[PET-OMAD-S (machine-learned potential)] Pb3ZrTi2O9 (space group Cm), neutral Ti vacancy (6-fold site), 30-atom cell, from the pure elements: ΔEf = 12.21 eV
[HSE06@PBE] chalcopyrite AgInS2 (space group I-42d), (110) surface, 6.2 Å film: calculated smallest direct gap = 2.517 eV [expt.: bulk AgInS2 (chalcopyrite, I-42d): band gap = 1.9 eV (298 K, low-temperature form)]